1. bixbyite In₂O₃, Liᵢ defect, defects of charge +1 at 1 × 10²⁰ cm⁻³, no scattering by free electrons or holes: HSE06 (partly with r2SCAN force constants) + T-matrix and Boltzmann transport (remark: the same calculation in r2SCAN missed its lab check on dopants that give free carriers; the defect's scattering is probably a little low) lattice thermal conductivity at room temperature with a boundary scattering length of 20 nm 3.56 W/(m·K), lattice thermal conductivity at room temperature with a boundary scattering length of 100 nm 5.81 W/(m·K), lattice thermal conductivity at room temperature with a boundary scattering length of 1000 nm 9.66 W/(m·K)
2. 4H-SiC, Cr(Si) defect, 4H, Si(h) site, neutral charge state, 2 unpaired electrons, defect concentration 1×10²⁰ cm⁻³, directionally averaged: PBEsol (partly with r2SCAN force constants) + T-matrix and Boltzmann transport (remark: the same calculation in r2SCAN missed its lab check; leaves out scattering by the defect's spin or reorientation; from a small supercell, whose images affect the defect strongly) lattice thermal conductivity at room temperature with a boundary scattering length of 20 nm 25.3 W/(m·K), lattice thermal conductivity at room temperature with a boundary scattering length of 100 nm 56.0 W/(m·K), lattice thermal conductivity at room temperature with a boundary scattering length of 1000 nm 114 W/(m·K)
3. rutile SnO2 [P42/mnm], Hf on Sn's site, neutral, 1e20 defects/cm³: r2SCAN + T-matrix and Boltzmann transport (remark: this method missed its lab check) in-plane (⊥ c) lattice thermal conductivity at room temperature 33.4 W/(m·K), c-axis lattice thermal conductivity κ_L at room temperature 48.5 W/(m·K)
4. AlN, As(Al) defect, isotropic average, with 1e20 neutral defects per cm³: PBEsol (partly with r2SCAN force constants) + T-matrix and Boltzmann transport (remark: the same calculation in r2SCAN missed its lab check) lattice thermal conductivity at room temperature with a boundary scattering length of 20 nm 26.2 W/(m·K), lattice thermal conductivity at room temperature with a boundary scattering length of 100 nm 49.9 W/(m·K), lattice thermal conductivity at room temperature with a boundary scattering length of 1000 nm 72.0 W/(m·K)
5. ZnInGaO₄ [R3m], Mgᵢ defect, modeled as ordered, q = +2 defects at 1E20/cm³, no phonon scattering by electrons or holes: r2SCAN + T-matrix and Boltzmann transport (remark: this method missed its lab check on dopants that give free carriers; the defect's scattering is probably a little low; the real, disordered material conducts heat much less well) in-plane (⊥ c) lattice thermal conductivity at room temperature 20.7 W/(m·K), c-axis lattice thermal conductivity κ_L at room temperature 17.1 W/(m·K)
6. cubic diamond (C), Pd(C) defect, net charge +1, 1 unpaired e⁻, 1E20 defects/cc, free-carrier scattering omitted: HSE06 (partly with r2SCAN force constants) + T-matrix and Boltzmann transport (remark: the same calculation in r2SCAN missed its lab check on dopants that give free carriers; leaves out scattering by the defect's spin or reorientation; rough, as its spin state depends on the k-points) lattice thermal conductivity κ_L at room temperature in the mass-only approximation for defect scattering 582 W/(m·K), lattice thermal conductivity κ_L at room temperature including only the force-constant perturbation of the defect 546 W/(m·K)
7. β-Ga2O3 [C2/m], Hf on Ga's site, octahedral Ga site, charge +1, no free-carrier scattering, 1e20 defects/cm³, averaged over directions: PBEsol (partly with r2SCAN force constants) + T-matrix and Boltzmann transport (remark: the same calculation in r2SCAN missed its lab check on dopants that give free carriers) lattice thermal conductivity κ_L at room temperature in the mass-only approximation for defect scattering 14.6 W/(m·K)
8. m-HfO₂, Be(Hf) defect, charge -2, Be relaxed off the site, like an interstitial beside a vacancy, no free-carrier scattering, 1e20 defects/cm³, axes a < b < c: r2SCAN + T-matrix and Boltzmann transport (remark: this method missed its lab check on dopants that give free carriers; the defect's scattering is probably a little low; the host's anharmonic force constants fit less well than usual) a-axis phonon thermal conductivity at room temperature 9.98 W/(m·K), κ_L along b at room temperature 10.9 W/(m·K), κ_ph (⊥ ab, T = 300 K) 8.68 W/(m·K)
9. cubic BAs [F4̄3m], Mg(B) defect, defects of charge -1 at 1 × 10²⁰ cm⁻³, no scattering by free electrons or holes: HSE06 (partly with r2SCAN force constants) + T-matrix and Boltzmann transport (remark: the same calculation in r2SCAN missed its lab check on dopants that give free carriers) lattice thermal conductivity κ_L at room temperature in the mass-only approximation for defect scattering 1100 W/(m·K), lattice thermal conductivity κ_L at room temperature including only the force-constant perturbation of the defect 137 W/(m·K)
10. GaAs, Mo(Ga) defect, charge state +1, 2 unpaired electrons, free-carrier scattering neglected, defect concentration 1 × 10²⁰ cm⁻³: HSE06 (partly with r2SCAN force constants) + T-matrix and Boltzmann transport (remark: the same calculation in r2SCAN missed its lab check on dopants that give free carriers; the defect's scattering is probably a little low; leaves out scattering by the defect's spin or reorientation; from a small supercell, whose images affect the defect strongly) lattice thermal conductivity at room temperature with a boundary scattering length of 20 nm 6.11 W/(m·K), lattice thermal conductivity at room temperature with a boundary scattering length of 100 nm 12.8 W/(m·K), lattice thermal conductivity at room temperature with a boundary scattering length of 1000 nm 23.4 W/(m·K)
11. BN [F-43m], interstitial C, charge +1, 1 unpaired electron, no free-carrier scattering: HSE06 (partly with r2SCAN force constants) + T-matrix and Boltzmann transport (remark: the same calculation in r2SCAN missed its lab check on dopants that give free carriers; the defect's scattering is probably a little low; leaves out scattering by the defect's spin or reorientation; from a small supercell, whose images affect the defect strongly) lattice thermal conductivity at room temperature for a defect concentration of 1 × 10¹⁷ cm⁻³ 903 W/(m·K), lattice thermal conductivity (LTC) with 1 × 10^18 defects/cm^3 at room temperature 882 W/(m·K), κ_ph (T = 300 K, n_def = 1 × 10¹⁹ cm⁻³) 742 W/(m·K), κ_latt(300 K) at a defect concentration of 1×10²⁰ cm⁻³ 409 W/(m·K), lattice thermal conductivity at room temperature for a defect concentration of 1 × 10²¹ cm⁻³ 158 W/(m·K)
12. bromellite (BeO), H(O) defect, q = -1, H relaxed off-site to a vacancy–interstitial-like geometry, no electron–phonon scattering, defect density 1e20 cm⁻³, isotropic average: r2SCAN + T-matrix and Boltzmann transport (remark: this method missed its lab check on dopants that give free carriers) lattice thermal conductivity κ_L at room temperature in the mass-only approximation for defect scattering 283 W/(m·K)
13. zinc-blende InAs [F-43m], Er on In's site, neutral, 1e20 defects/cm³: HSE06 (partly with r2SCAN force constants) + T-matrix and Boltzmann transport (remark: the same calculation in r2SCAN missed its lab check) lattice thermal conductivity κ_L at room temperature in the mass-only approximation for defect scattering 22.9 W/(m·K), lattice thermal conductivity κ_L at room temperature including only the force-constant perturbation of the defect 15.9 W/(m·K)
14. GaN, Sb(Ga) defect, charge state +2, free-carrier scattering neglected, defect concentration 1 × 10²⁰ cm⁻³, directionally averaged: r2SCAN + T-matrix and Boltzmann transport (remark: this method missed its lab check on dopants that give free carriers; the defect's scattering is probably a little low) lattice thermal conductivity κ_L at room temperature including only the force-constant perturbation of the defect 182 W/(m·K)
15. InP, Siᵢ defect, charge state +2, free-carrier scattering neglected: r2SCAN + T-matrix and Boltzmann transport (remark: this method missed its lab check on dopants that give free carriers; the defect's scattering is probably a little low) lattice thermal conductivity at room temperature for a defect concentration of 1 × 10¹⁷ cm⁻³ 64.0 W/(m·K), lattice thermal conductivity (LTC) with 1 × 10^18 defects/cm^3 at room temperature 62.0 W/(m·K), κ_ph (T = 300 K, n_def = 1 × 10¹⁹ cm⁻³) 50.0 W/(m·K), κ_latt(300 K) at a defect concentration of 1×10²⁰ cm⁻³ 26.2 W/(m·K), lattice thermal conductivity at room temperature for a defect concentration of 1 × 10²¹ cm⁻³ 13.1 W/(m·K)
16. MgO, Pt(Mg) defect, charge state +2, free-carrier scattering neglected: r2SCAN + T-matrix and Boltzmann transport (remark: this method missed its lab check on dopants that give free carriers; the defect's scattering is probably a little low) lattice thermal conductivity at room temperature for a defect concentration of 1 × 10¹⁷ cm⁻³ 53.7 W/(m·K), lattice thermal conductivity (LTC) with 1 × 10^18 defects/cm^3 at room temperature 53.4 W/(m·K), κ_ph (T = 300 K, n_def = 1 × 10¹⁹ cm⁻³) 50.2 W/(m·K), κ_latt(300 K) at a defect concentration of 1×10²⁰ cm⁻³ 35.7 W/(m·K), lattice thermal conductivity at room temperature for a defect concentration of 1 × 10²¹ cm⁻³ 13.2 W/(m·K)